Calculated properties

Calculations on TiTaMn₄ in F4̄3m with DFT-r2SCAN yield a total magnetic moment per atom of 0.00 μB per atom.
Calculations on PbIr₄Te₃ in P6₃/mmc with DFT-r2SCAN yield a shear modulus of 40 GPa and an E-modulus of 110 GPa.
Calculations on FeInTeO₆ in P4̄2₁m with DFT-HSE06 yield an average altermagnetic splitting ⟨ΔE⟩ from HSE06 of 0.074 eV.
Calculations on AgNbS₂ in P6₃mc with r2SCAN+rVV10 yield a total magnetic moment per atom of 0.00 μB per atom.
With r2SCAN+U+rVV10 fit to orders, Monte Carlo, we obtain for hematite (Fe₂O₃) (transition: Néel) an antiferromagnetic ordering temperature T_N by total-energy mapping of 798 K. Measurements on it find a Néel temperature of 950 K (hematite (α)).
Calculations on SiP₂O₇ in R3̄ with DFT-r2SCAN yield a shear modulus of 75 GPa and an E-modulus of 178 GPa.
With DFT-HSE06, we obtain for Fe₃V₂O₈ in Cmc2₁ a largest atomic magnetic moment of 3.96 μB and a saturation magnetization of 0.00 T.
Calculations on BNO₄ in P2₁/c with DFT-HSE06 yield a calculated band-gap energy of 3.49 eV.
With r2SCAN+rVV10, we obtain for Mo₃As₅ in C2/m a ΔEf of -0.27 eV per atom.
Calculations on CrRuAl₃ in P4/nmm with DFT-r2SCAN yield a largest atomic magnetic moment of 2.54 μB, a saturation magnetization of 0.00 T and an abs((N_↑ − N_↓)/(N_↑ + N_↓)) at EF of 0.00 %.
Calculations on YV₆S₈ in P1 with DFT-r2SCAN yield a largest atomic magnetic moment of 1.71 μB, a saturation magnetization of 0.00 T and an abs((N_↑ − N_↓)/(N_↑ + N_↓)) at EF of 0.00 %.
With r2SCAN+rVV10, we obtain for Rh₂SbTe₆ in Pbca a V/N of 25.8 A^3/atom.
With r2SCAN+rVV10, we obtain for YRuGaSb₃ in P4/nmm a density ρ of 7.39 g/cc, a formation energy ΔEcp relative to the most competing phases of 190 meV per atom, an atomization energy per atom of 4.22 eV per atom and a density of states at the Fermi energy of 0.28 per eV per atom.
With r2SCAN+rVV10, we obtain for La₂ZnNiS₅ in Ima2 a largest atomic magnetic moment of 1.20 μB, a saturation magnetization of 0.00 T and an energy of the lowest non-ferromagnetic order relative to the ferromagnetic state of -197 meV per magnetic atom.
With r2SCAN+DMFT at 600 K with a fixed double counting, paramagnetic, we obtain for Co₂PtSn in I4̄m2 (double counting: fixed, kelvin: 600) a DMFT gap in the paramagnetic phase of 0.0 eV.
With DFT-r2SCAN, we obtain for Zn2InN in Pmc21 a V/N of 15.4 A^3/atom.